Computed values

- Ba2TiRuO6 (Fm-3m): r²SCAN log moment slope with log volume 0.27, hydrostatic bulk modulus 183 GPa
- monoclinic Y4CoRu (C2/c): r²SCAN mean Bader charge (Y) 1.24 e, mean Bader charge (Co) -2.09 e, mean Bader charge (Ru) -2.88 e
- tetragonal Ag2AuSnS4 (I-42m): r²SCAN states at Fermi level with spin-orbit coupling 0.70 per eV per atom
- Ta3RuPt2 (Pmma): r²SCAN interband ε2 (3 eV) 18, interband ε2 (5 eV) 13